Computed values

hexalithium uranate (Li6UO6) (space group R-3m), (10-11) slab, film thickness 5.2 Å by DFT-HSE06 => EA 1.52 eV
calcium lanthanum selenide (CaLaSe2) (space group P4/mmm), neutral Ca_La, 32-atom supercell, referenced to the pure elements by DFT-PBEsol => formation energy -0.08 eV
Co2NiAl5 intermetallic (space group I4mm) by DFT-PBEsol (remark: without LO-TO splitting) => maximum zone-center phonon frequency (no LO-TO splitting) 393 cm^-1
PtFeCa2Sr2O8 (space group Amm2) by DFT-PBEsol => near-Fermi-level density of states (DOS, window half-width ≈ 0.4 eV) 0.258 states/eV per atom, spin polarization near the Fermi level -33.43 %, largest single-site spin moment (m_max) 2.914 μB
Sn3GeSe4 (space group Cmc21) by rev-vdW-DF2 => ΔE_mix vs. Pnma SnSe and Pnma GeSe 4.425 meV atom⁻¹, hole effective mass (harmonic mean over directions) 0.341 m_e
Li2BaCaP2 (space group P-3m1), Sr substituting for Ba, 1 in 4 by DFT-r2SCAN => cell parameter a 4.396 Å, c-axis length 7.795 Å, average of the 14 shortest interatomic distances from the doping site 3.477 Å, volumetric strain based on volume per atom -1.518 %
Pd3Se (space group P1), neutral Pd vacancy (9-fold site), 32-atom cell, Se-rich by DFT-PBEsol => formation energy 0.51 eV
ordered W0.5Mo0.5S1.5Se0.5 (space group P-6m2), Ti_W (site 2 of 2), on 1 of 6 sublattice sites by MVS (remark: doubtful: the moment doesn't fit the electron count, so bands are partly filled on this k-mesh) => total spin magnetic moment of the cell 0.728 μB, largest single-site spin moment (m_max) 0.159 μB
BaAg2Al intermetallic (space group P63/mmc), (10-10) slab, film thickness 11.9 Å by HSE03+SOC => WF 2.81 eV
HfPtGe (space group Pnma), Sn substituting for Ge, 1 in 8 by DFT-HSE06 (remark: doubtful: it includes the strain energy of another functional's geometry) => ΔE_sub 1.09 eV
In3PSb2 (space group P3m1) by DFT-r2SCAN => cell parameter a 4.483 Å, c-axis length 22.05 Å
Sc3Zn7Ga2 (space group C2/m), Cd substituting for Ga, 1 in 6 by vdW-DF2 => near-Fermi-level density of states (DOS, window half-width ≈ 0.4 eV) 0.666 states/eV per atom
HgMnF6 (space group R-3), neutral F interstitial, 32-atom cell by DD-r2SCANH => calculated E_gap (HOMO-LUMO) 4.985 eV, total spin magnetic moment of the cell 13 μB, largest single-site spin moment (m_max) 2.705 μB
barium niobium oxide (Ba2Nb5O9) (space group P4/mmm), Lu_Ba, on 1 of 4 sublattice sites by MACE-MPA-0 (machine-learned potential) => ΔE_sub 1.50 eV
cesium rubidium copper antimonide (Cs4RbCuSb2) (space group R-3m), (10-10) slab, film thickness 9.1 Å by HSE12 => EA 1.27 eV
titanium gallium nitride (Ti5Ga2N3) (space group R-3m), neutral V_Ti (site 3 of 3), 40-atom supercell, referenced to the pure elements by r2SCAN+SOC (remark: doubtful: it includes the strain energy of another functional's geometry) => formation energy 3.00 eV
rubidium manganese bromide (Rb3Mn2Br7) (space group I4/mmm) by DFT-PBEsol (remark: not the ground state) => largest single-site spin moment (m_max) 4.470 μB
TlHF2 (space group I4/mcm), (100) slab, film thickness 11.7 Å by DFT-HSE06 => ionisation energy 7.77 eV
V2K2HF3Cl4 (space group Fmmm) by DFT-PBEsol => atomic volume 19.2 Å³/atom
magnesium vanadium oxide (MgV4O10) (space group Amm2), Cr_V (8-fold site), x_Cr = 25% by DFT-HSE06 => total spin magnetic moment of the cell 3 μB, largest single-site spin moment (m_max) 0.956 μB
Ti5Te4 (space group I4/m), (101) surface, 3.4 Å film by vdW-DF3-opt1 (remark: doubtful: it includes the strain energy of another functional's geometry) => surface energy γ 1.22 J/m2
molybdenum zinc indium fluoride (MoZnInF6) (space group P312), (11-20) slab, film thickness 11.0 Å by HSE12s => magnetic moment per atom 0.33 μ_B/atom
YTi6Sn4 intermetallic (space group R-3m), (10-11) slab, film thickness 4.8 Å by DFT-PBEsol => near-Fermi-level density of states (DOS, window half-width ≈ 0.2 eV) 0.989 states/eV per atom
Y2CoZn intermetallic (space group Fm-3m) by MACE-MPA-0 (machine-learned potential) => formation energy -0.23 eV atom⁻¹